Task: estimate the r²SCAN result for trigonal AgAuNb2S4 [#164].
Answer: gold electric field gradient (V_zz) -40.7 ×10²¹ V/m², η_Q(Au) 0.00, modulus of the gold nuclear quadrupole coupling e²Qq/h 539 MHz and highest pure quadrupole resonance frequency of gold 269 MHz

Q: What does r2SCAN + SOC give for orthorhombic AsCo2LaN [#63]?
A: The MAE per unit volume is 0.27 MJ/m³ and the E_MAE is 0.061 meV per magnetic atom.

Q: What does r2SCAN with HSE06 band edges give for a Ga-on-N antisite defect in monoclinic Ga3N4Sc [#8] (2a (0.31, 0, 0.3), allowed μ_i giving the lowest defect ΔH_f) (remark: further charges may be stable)?
A: The energy of formation for net charge +4 with the electron chemical potential at the VBM is -2.34 eV, the energy of formation for net charge +3 with the electron chemical potential at the VBM is -1.04 eV and the energy of formation for net charge +2 with the electron chemical potential at the VBM is 0.38 eV.

Q: What does r²SCAN give for recoil-free γ-ray resonance absorption by gold-197 in orthorhombic Al3Au2Ca3 [#62]?
A: The Au quadrupole splitting is 1.09 mm/s, the gold electric field gradient (V_zz) is 10.1 ×10²¹ V/m² and the η_Q(Au) is 0.39.

Task: estimate the r2SCAN+rVV10 with HSE06 band edges result for the Cu2HgSiTe4(110) [I-42m]/BiInO3(010) [Pna2_1] heterojunction (remark: this method missed its lab check).
Answer: conduction band offset E_c(Cu2HgSiTe4) − E_c(BiInO3) -1.59 eV

Q: What does r2SCAN+rVV10 give for orthorhombic C2HgIKN2 [#63]?
A: The modulus of the mercury nuclear quadrupole coupling e²Qq/h is 804 MHz, the highest pure quadrupole resonance frequency of mercury is 402 MHz and the carbon electric field gradient (V_zz) is -5.19 ×10²¹ V/m².

Task: estimate the r²SCAN result for CaIrZnSi2 [I-4m2].
Answer: iridium electric field gradient (V_zz) -12.1 ×10²¹ V/m² and η_Q(Ir) 0.00

Task: estimate the r²SCAN result for tetragonal Al3As2CuSe2 [#115] (remark: signs depend on the cell's orientation).
Answer: electro-optic tensor element r51 -0.60 pm/V and electro-optic tensor element r13 -0.32 pm/V

Task: estimate the r2SCAN+rVV10 result for recoil-free γ-ray resonance absorption by gold-197 in orthorhombic AuSeSrTe2Y [#63].
Answer: Au quadrupole splitting -0.62 mm/s, gold electric field gradient (V_zz) -5.39 ×10²¹ V/m² and η_Q(Au) 0.71

Task: estimate the r2SCAN+rVV10 result for triclinic AuSnTe3 [#2].
Answer: gold electric field gradient (V_zz) 22.8 ×10²¹ V/m², η_Q(Au) 0.48, modulus of the gold nuclear quadrupole coupling e²Qq/h 302 MHz and highest pure quadrupole resonance frequency of gold 157 MHz

Q: What does r2SCAN with HSE06 band edges give for a substitutional La impurity at the Ba site in monoclinic Ba3F3N [#11] (position 2e, fractional coordinates 0.08, 0.25, 0.37, with the crystal's decomposition phases as atomic reservoirs) (remark: further charges may be stable)?
A: The midgap formation energy is 0.05 eV.

Task: estimate the r²SCAN result for orthorhombic CuIrTi [#63].
Answer: iridium electric field gradient (V_zz) -13.9 ×10²¹ V/m² and η_Q(Ir) 0.37

Task: estimate the r2SCAN + SOC result for monoclinic Cr2FeTe4 [#12].
Answer: m_orb(Fe) for M ∥ b 0.111 Bohr magnetons, m_orb(Cr) for M ∥ b 0.025 Bohr magnetons, m_L(Fe) with the spin axis along [1 0 0.59] 0.103 Bohr magnetons and m_L(Cr) with the spin axis along [1 0 0.59] 0.024 Bohr magnetons

Q: What does r²SCAN give for hexagonal OZn [#186]?
A: The rms thermal displacement of Zn atoms parallel to c at 298 K is 0.088 angstrom, the r.m.s. amplitude of thermal vibration of Zn transverse to the c-axis at T = 298 K is 0.087 angstrom, the rms thermal displacement of O atoms parallel to c at 298 K is 0.085 angstrom and the r.m.s. amplitude of thermal vibration of O transverse to the c-axis at T = 298 K is 0.084 angstrom.

Q: What does HSE give for a substitutional Co impurity at the Si site in melt-quenched amorphous Si40N40O20 (⟨…⟩ over sites) (remark: this method missed its lab check in oxides; a learned potential made the glass)?
A: The vertical defect level above E_v, charge state +1 to 0 is 1.40 eV, the energy separation from the vertical +1 → 0 level up to the conduction band edge is 3.38 eV, the vertical defect level above E_v, charge state 0 to -1 is 2.29 eV and the energy separation from the vertical 0 → -1 level up to the conduction band edge is 2.49 eV.

Task: estimate the r²SCAN result for cubic O7Sr2Ta2 [#227].
Answer: polaron-renormalized electron effective mass 1.6 m₀

Q: What does r2SCAN + SOC give for hexagonal AuC2NiV4 [#187]?
A: The MAE per unit volume is -0.11 MJ/m³ and the E_MAE is -0.062 meV per magnetic atom.

Q: What does r2SCAN + SOC give for orthorhombic NiRh4Ru [#47]?
A: The MAE per unit volume is 0.61 MJ/m³ and the E_MAE is 0.10 meV per magnetic atom.

Q: What does r2SCAN with HSE06 band edges give for interstitial N in Sr2TaN3 [C2/c]?
A: The E(+3/+2) - E_VBM is 0.26 eV, the E_CBM - E(+3/+2) is 3.26 eV, the E(+2/+1) - E_VBM is 0.26 eV and the E_CBM - E(+2/+1) is 3.25 eV.

Q: What does r2SCAN+rVV10 and r2SCAN give for CdZnTe2 [I-42d]?
A: The hole polaron effective mass is 0.59 m₀.

Task: estimate the r2SCAN + SOC result for RbFeF4 [Pbcm].
Answer: orbital moment per Fe atom (M ∥ a) 0.011 Bohr magnetons and μ_orb of Fe (spins ∥ c) 0.013 Bohr magnetons

Task: estimate the r2SCAN + SOC result for tetragonal MnNi5S [#123].
Answer: μ_orb of Mn (spins ∥ c) 0.014 Bohr magnetons and orbital moment per Mn atom (M ∥ a) 0.015 Bohr magnetons

Task: estimate the r²SCAN result for LaIrPdSi2 [I-4m2].
Answer: silicon electric field gradient (V_zz) -1.93 ×10²¹ V/m²

Q: What does r2SCAN with HSE06 band edges give for a substitutional Sb impurity at the Ge site in melilite-type Ba2Ge2MgO7 (at the defect's most favorable μ limit)?
A: The energy of formation for net charge +1 with the electron chemical potential at the VBM is -1.77 eV, the energy of formation for net charge 0 with the electron chemical potential at the VBM is 1.68 eV and the energy of formation for net charge -1 with the electron chemical potential at the VBM is 5.58 eV.

Q: What does HSE06 + SOC give for electrons in SiC [P3m1]?
A: The thermoelectric power at 600 K and a carrier density of 1e+18 cm⁻³ is -567 uV/K and the thermoelectric power at 600 K and a carrier density of 1e+20 cm⁻³ is -184 uV/K.

Q: What does r²SCAN give for tetragonal Ba3Mg2Sr [#123]?
A: The ρλ product along the least favorable axis is 65.5 ×10⁻¹⁶ Ω m².

Task: estimate the r2SCAN with HSE06 band edges result for the AgZn/InGaP2(001) metal-semiconductor junction (remark: this method failed its lab check).
Answer: Schottky barrier to the conduction band 0.92 eV and Schottky barrier to the valence band 0.81 eV

Task: estimate the r2SCAN+rVV10 result for recoil-free γ-ray resonance absorption by gold-197 in monoclinic AuCl5K6 [#12].
Answer: Au quadrupole splitting -0.03 mm/s, gold electric field gradient (V_zz) -0.26 ×10²¹ V/m² and η_Q(Au) 0.25

Q: What does r2SCAN + SOC give for Cr2MnSi6 [C222]?
A: The m_L(Cr) with the spin axis along [1 −0.87 0] is -0.005 Bohr magnetons, the m_L(Mn) with the spin axis along [1 −0.87 0] is 0.001 Bohr magnetons and the μ_orb of Mn (spins ∥ c) is 0.003 Bohr magnetons.

Q: What does r²SCAN give for tetragonal Ca5Ga2Ge [#140]?
A: The gallium electric field gradient (V_zz) is -6.71 ×10²¹ V/m², the η_Q(Ga) is 0.29, the modulus of the gallium nuclear quadrupole coupling e²Qq/h is 27.7 MHz, the highest pure quadrupole resonance frequency of gallium is 14.1 MHz, the germanium electric field gradient (V_zz) is 0.08 ×10²¹ V/m² and the η_Q(Ge) is 0.00.

Q: What does r²SCAN give for monoclinic Fe3Ga2 [#12]?
A: The Ga magnetic moment is -0.08 Bohr magnetons.

Q: What does r2SCAN + SOC give for tetragonal Cr2LuSi2 [#139]?
A: The μ_orb of Cr (spins ∥ c) is -0.016 Bohr magnetons and the orbital moment per Cr atom (M ∥ a) is -0.016 Bohr magnetons.